DFT results

## Hf$_{5}$ZrO$_{2}$ (space group C2, monoclinic)
BLYP results
remark: doubtful: it includes the strain energy of another functional's geometry
enthalpy of mixing ΔH$_{mix}$ from the P6322 end members Zr$_{3}$O and Hf$_{3}$O: 1.564 meV/atom